Computed values

formula & symmetry & method & remark & bulk-to-shear modulus ratio & compressional wave velocity [km s⁻¹] & transverse sound velocity [km s⁻¹] & Debye sound velocity v$_{D}$ [km s⁻¹] & Debye temp. [K] & minimum lattice thermal conductivity [W m-1 K-1] \\
\hline
tetragonal intermetallic Zr$_{2}$FeRu & P4/mmm & r2SCAN & metallic, and in good metals electrons carry most of the heat & 2.13 & 5.58 & 3.00 & 3.34 & 389 & 0.98 \\
triclinic MgAl$_{2}$(PO$_{4}$)$_{2}$(OH)$_{2}$·8H$_{2}$O & P$\bar{1}$ & r2SCAN & - & 1.69 & 7.10 & 4.08 & 4.53 & 674 & 2.1 \\
tetragonal intermetallic CaAu$_{2}$Zn$_{6}$ & P4/mmm & r2SCAN & metallic, and in good metals electrons carry most of the heat & 3.16 & 3.69 & 1.74 & 1.96 & 226 & 0.60 \\
tetragonal yttrium rhodium gallium germanide (YRh$_{2}$GaGe) & I4mm & r2SCAN & metallic, and in good metals electrons carry most of the heat & 2.06 & 5.25 & 2.85 & 3.18 & 364 & 0.90 \\
LiCrGe2O6 & C2/c & r²SCAN+U & - & 2.01 & 6.61 & 3.62 & 4.03 & 538 & 1.5 \\
MgFe2Rh4Al & P4/mmm & r2SCAN & metallic, and in good metals electrons carry most of the heat & 1.80 & 6.22 & 3.51 & 3.91 & 488 & 1.3 \\
PtV2S6 & C2/m & r²SCAN+rVV10 & metallic, and in good metals electrons carry most of the heat & 1.78 & 4.14 & 2.35 & 2.61 & 299 & 0.73 \\
orthorhombic MgTeO$_{3}$ & Pnma & r2SCAN & - & 1.54 & 4.71 & 2.78 & 3.08 & 383 & 1.0 \\
La8Cu7O19 & C2/c & r2SCAN & - & 2.33 & 5.75 & 3.00 & 3.36 & 425 & 1.2 \\
Ca2LaSi4 & Immm & r2SCAN & metallic, and in good metals electrons carry most of the heat & 1.36 & 6.26 & 3.81 & 4.21 & 443 & 0.96 \\
monoclinic C$_{2}$H$_{5}$CuO$_{4}$P & P2$_{1}$/c & r²SCAN+rVV10 & - & 2.04 & 4.02 & 2.19 & 2.44 & 337 & 1.0 \\
rhombohedral magnesium gallium selenide (MgGa$_{2}$Se$_{4}$) & R$\bar{3}$m & r²SCAN+rVV10 & - & 1.81 & 3.70 & 2.09 & 2.32 & 239 & 0.53 \\
tetragonal intermetallic Y$_{2}$PdAu$_{3}$Al$_{4}$ & P$\bar{4}$m2 & r2SCAN & metallic, and in good metals electrons carry most of the heat & 2.85 & 4.43 & 2.17 & 2.44 & 271 & 0.68 \\
Ba3InSe4Br & I4/mcm & r²SCAN+rVV10 & - & 1.72 & 3.50 & 2.00 & 2.22 & 210 & 0.42 \\
cubic iridium germanide (Ir$_{3}$Ge$_{7}$) & Im$\bar{3}$m & r2SCAN & metallic, and in good metals electrons carry most of the heat & 1.62 & 5.22 & 3.04 & 3.37 & 394 & 0.97 \\
rhombohedral intermetallic Sc$_{4}$RhAgAu$_{2}$ & R$\bar{3}$m & r2SCAN & metallic, and in good metals electrons carry most of the heat & 3.63 & 4.26 & 1.91 & 2.15 & 241 & 0.64 \\
orthorhombic intermetallic Ca$_{4}$Au$_{3}$Al & Pmm2 & r2SCAN & metallic, and in good metals electrons carry most of the heat & 2.56 & 3.37 & 1.71 & 1.91 & 193 & 0.43 \\
AlCrRhO6 & P42nm & r2SCAN & - & 2.09 & 8.55 & 4.62 & 5.15 & 723 & 2.2 \\
triclinic C$_{18}$H$_{34}$CoN$_{4}$O$_{14}$ & P$\bar{1}$ & r²SCAN+rVV10 & - & 2.38 & 4.17 & 2.17 & 2.42 & 351 & 1.1 \\
monoclinic Na$_{3}$SiO$_{3}$(OH)·H$_{2}$O & P2$_{1}$/c & r2SCAN & - & 1.98 & 6.09 & 3.35 & 3.73 & 509 & 1.5 \\
orthorhombic NaBC$_{4}$O$_{8}$ & Cmcm & r2SCAN & - & 1.66 & 4.38 & 2.53 & 2.81 & 370 & 1.0 \\
tetragonal ordered Hf$_{0.75}$Ti$_{0.25}$Zn & P4/mmm & r2SCAN & metallic, and in good metals electrons carry most of the heat & 2.18 & 4.38 & 2.33 & 2.61 & 302 & 0.76 \\
monoclinic cobalt vanadium selenide (CoV$_{2}$Se$_{4}$) & C2/m & r2SCAN & - & 1.62 & 4.64 & 2.70 & 3.00 & 335 & 0.79 \\
orthorhombic EuB$_{2}$O$_{4}$ & Pbcn & r2SCAN & - & 2.03 & 5.26 & 2.87 & 3.20 & 413 & 1.2 \\